First-principles data

Calculations on Ti2Pd2NiCuZn2 in P-4m2 with hybrid DFT (HSE06) yield an E_f of -0.45 eV/atom.
Calculations on Ag2AuSn2 in P3m1 with hybrid DFT (HSE06) yield an E_f of 0.04 eV/atom.
Calculations on SrNbO3 in R-3c with SevenNet-0 (machine-learned potential) yield an E_f of -2.79 eV/atom.
Calculations on InGaAl2P4 in Cm with MACE-MPA-0 (machine-learned potential) yield an E_f of -0.46 eV/atom.
With PET-OMat-S+D3(BJ) (machine-learned potential), we obtain for MgHgS2 in R-3m an E_f of -0.82 eV/atom.
With DFT (r2SCAN), we obtain for InGaNAs in Pmc21 an E_f of -0.26 eV/atom.
Calculations on Ag2GeSSe2 in Cmc21 with rev-vdW-DF2 (remark: doubtful: it includes the strain energy of another functional's geometry) yield an E_f of -0.18 eV/atom.
Calculations on ScCoSi in P4/nmm with PET-OMat-S (machine-learned potential) yield an E_f of -0.80 eV/atom.
Measurements on PbS (Fm-3m) find a formation enthalpy of -100.4 kJ/mol (298 K). With DFT (LDA), we obtain for galena (PbS) (remark: doubtful: it includes the strain energy of another functional's geometry) an E_f of -0.58 eV/atom.
Calculations on IrGa2 in Immm with DFT (r2SCAN) yield an E_f of -0.37 eV/atom.
With PET-OMAD-S (machine-learned potential), we obtain for RuIr2 in P-3m1 an E_f of 0.00 eV/atom.
With rev-vdW-DF2, we obtain for AlSbSiS in P3m1 an E_f of -0.38 eV/atom.
With MACE-MPA-0 (machine-learned potential), we obtain for Nb3TiCN2 in Immm an E_f of -0.93 eV/atom.
With rSCAN, we obtain for A15 Zr3Au in Pm-3n (remark: doubtful: it includes the strain energy of another functional's geometry) an E_f of -0.38 eV/atom.
Calculations on NbMo in Imma with DFT (r2SCAN) yield an E_f of -0.12 eV/atom.
Calculations on Pd6AgAu3Sn2 in Cm with WC yield an E_f of -0.30 eV/atom.
With PBEsol+D3, we obtain for In4Ga2P3As3 in P3m1 (remark: doubtful: it includes the strain energy of another functional's geometry) an E_f of -0.23 eV/atom.
Calculations on Na2Li2SrP2 in R-3m with PBEsol+D3(BJ) (remark: doubtful: it includes the strain energy of another functional's geometry) yield an E_f of -0.76 eV/atom.
Calculations on Na2SiN2 in C2/m with DFT-PBEsol (remark: doubtful: it relaxed to a cell whose proportions differ from the given one's by over 8%) yield an E_f of -0.14 eV/atom.
Calculations on Sc6RuP2 in P-62m with DFT (r2SCAN) yield an E_f of -0.93 eV/atom.
Calculations on In6As2PSb3 in C2/m with DFT-PBEsol yield an E_f of -0.02 eV/atom.
With TM, we obtain for Rh4SiP in R-3m an E_f of -0.73 eV/atom.
With rev-vdW-DF2, we obtain for ScInS3 in P21/m an E_f of -1.31 eV/atom.
Calculations on Pd5InP in P4/mmm with PET-OMat-S (machine-learned potential) yield an E_f of -0.56 eV/atom.